Formula, Symmetry, System, Theory, Result
PdTi₇Ge₁₆O₄₈, No. 3, (110) surface, DFT (r2SCAN), surface energy per unit area 0.72 J/m^2
Cu₂Zn₃Br₈, No. 81, point defect Li_Zn, "the study of a defect (r²SCAN+rVV10, against HSE06's band edges, with one trapped carrier's self-interaction removed)", dopant formation energy at mid-gap -0.89 eV
SmCo2Si2, I4/mmm, -, DFT (r2SCAN), mean E_vac for a set of vacancies 2.36 eV
GeB2O4, R-3, -, DFT (r2SCAN), mean atomic volume 10.7 A^3/atom